Sc₂Co₅P₃ [Cmc2₁] / r2SCAN / density of states at the Fermi level: 0.44 per eV per atom
TaMoCo₆ [P6̄m2] / r2SCAN / density of states at the Fermi level: 0.57 per eV per atom
FeI₂F₂ [Cmmm] / r2SCAN+U+rVV10 / density of states at the Fermi level: 0.11 per eV per atom
Sr₂In₅Sn₄ [C2/m] / r2SCAN / density of states at the Fermi level: 0.37 per eV per atom
YRuIn₂ [Cmcm] / r2SCAN / density of states at the Fermi level: 0.45 per eV per atom
Nb₂CoAu [P4/mmm] / r2SCAN / density of states at the Fermi level: 0.77 per eV per atom
Sr6IrPd [C2/m] / r2SCAN+rVV10 / density of states at the Fermi level: 0.54 per eV per atom
In8SnBi2 [Immm] / r2SCAN / density of states at the Fermi level: 0.39 per eV per atom
B2 RhGa [Pm-3m] / r2SCAN / density of states at the Fermi level: 0.30 per eV per atom
MnSnO₄ [I4̄m2] / r2SCAN+U / density of states at the Fermi level: 0.017 per eV per atom
CaTi2Ir2 [I4/mmm] / r2SCAN / density of states at the Fermi level: 0.80 per eV per atom
ScCrTe4 [Imma] / r2SCAN+rVV10 / density of states at the Fermi level: 0.36 per eV per atom
Mg₃NiAu₄ [P4/mmm] / r2SCAN / density of states at the Fermi level: 0.40 per eV per atom
Ca₃NiC₄ [C2/m] / r2SCAN / density of states at the Fermi level: 0.38 per eV per atom
FeBe12 [I4/mmm] / r2SCAN / density of states at the Fermi level: 0.20 per eV per atom
Sc5Mg4Co2 [Pbam] / r2SCAN / density of states at the Fermi level: 0.76 per eV per atom
Nb3Mn8Ir [P3m1] / r2SCAN / density of states at the Fermi level: 0.71 per eV per atom
VNiPd2 [I4/mmm] / r2SCAN / density of states at the Fermi level: 0.80 per eV per atom
Sc₆Cu₇Zn₁₆ [Fm3̄m] / r2SCAN / density of states at the Fermi level: 0.37 per eV per atom
MgCuIn₄ [I4/mcm] / r2SCAN / density of states at the Fermi level: 0.32 per eV per atom
Ti₃Pd₂Zn [Pmmm] / r2SCAN / density of states at the Fermi level: 0.73 per eV per atom
SrCuP₂ [Cmcm] / r2SCAN / density of states at the Fermi level: 0.26 per eV per atom
Sr₅Ni₂Sb [I4/mcm] / r2SCAN / density of states at the Fermi level: 0.67 per eV per atom
Y₆AsTe₃S₂ [C2/m] / r2SCAN+rVV10 / density of states at the Fermi level: 0.31 per eV per atom
CaZnSi [P63/mmc] / r2SCAN / density of states at the Fermi level: 0.14 per eV per atom
Ca₂Zn₄In₃Ga [P4̄m2] / r2SCAN / density of states at the Fermi level: 0.36 per eV per atom
Ca₃Pd₃Pt [Cmcm] / r2SCAN / density of states at the Fermi level: 0.42 per eV per atom
CaPt₆Al₁₂ [R3̄m] / r2SCAN / density of states at the Fermi level: 0.15 per eV per atom
La₂ON [R3̄m] / r2SCAN / density of states at the Fermi level: 0.30 per eV per atom
Mg₂Ni₂In [Immm] / r2SCAN / density of states at the Fermi level: 0.43 per eV per atom
Tb4Ni11In20 [C2/m] / r2SCAN / density of states at the Fermi level: 0.38 per eV per atom
Mg₂Ru₃Ga₅ [C2/c] / r2SCAN / density of states at the Fermi level: 0.37 per eV per atom